First-principles data

DSH predicts that magnesium telluride (#216) (under uniaxial strain of -3.6% in the [001] direction) has a computed smallest direct gap of 3.643 eV. As measured, unstrained MgTe (zincblende, F-43m) has a band gap of 3.4 eV (direct, low temperature). B3PW91 predicts that magnesium orthogermanate (#74) (lattice parameters set to Mg₂SiO₄ values) has a computed smallest direct gap of 5.587 eV. In the lab, Mg2GeO4 (spinel, Fd-3m) shows an optical gap of 5.1 eV (film, spectroscopic ellipsometry). M06-HF gives hexagonal tungsten disilicide (#180) (under uniaxial strain of +1.6% in the [112̄0] direction) a computed smallest direct gap of 5.817 eV. hybrid DFT (HSE06) predicts that KCu₂VO₄ (#121) has a computed smallest direct gap of 2.176 eV. GW (G0W0 from HSE06) gives Zn₂HgSTe₂ (#44) a computed smallest direct gap of 1.391 eV. MS1 gives NaGeAs (R3m) a computed smallest direct gap of 1.096 eV. hybrid DFT (HSE06) gives Ba2AlBiO6 (R-3) (on the lattice of Ba2ScBiO6) a computed smallest direct gap of 0.611 eV. r2SCANh gives AlB₄N₅ (#160) a computed smallest direct gap of 5.489 eV. hybrid DFT (HSE06) gives Au3NbTe4 (P-43m) (-1% biaxial strain in the (110) plane) a computed smallest direct gap of 1.703 eV. PBE0-1/3 gives Al₄NPAs₂ (#115) (lattice parameters set to Ga₄NPAs₂ values) a computed smallest direct gap of 2.521 eV. GW (G0W0 from r2SCAN) gives SnGeSi₄ (#156) (pressurized to 4 GPa) a computed smallest direct gap of 1.121 eV. mBEEF gives ordered AgAlS₀.₅Te₀.₅Se (#5) (biaxially strained by -0.5% in the (001) plane) a computed smallest direct gap of 2.010 eV.